Computed values

## InAl$_{3}$Sb$_{2}$P$_{2}$ in #156
DD-RSH-CAM results
calculated VBM–CBM gap: 0.8 eV

## La2FeAlO6 in I4/m
HISS results
remark: not the ground state
net magnetization: 0.5 μB/atom

## Al2GaBAs4 in Pmm2
HSEsol results
remark: doubtful
CBM effective mass: 0.22 m₀

## PdCu$_{4}$ in #87, +2.25% [001] uniaxial strain
PBEsol results
remark: without LO-TO splitting
highest-frequency Γ mode without LO–TO splitting: 232 cm-1

## ScPd5Sb in P4/mmm, on the lattice of ScPd5As
PBEsol results
bulk resistivity at room temperature: 15 uOhm cm

## TaAu in #129, -2.4% [100] uniaxial strain
PBEsol results
lowest Γ-point phonon frequency excluding acoustic modes (imaginary reported as negative): 48.88 cm-1

## Ga2Al2P3Sb in P3m1
LDA results
formation enthalpy: -0.4 eV/atom

## BeZn$_{2}$OTe$_{2}$ in #186
HSE06 results
calculated VBM–CBM gap: 0.4 eV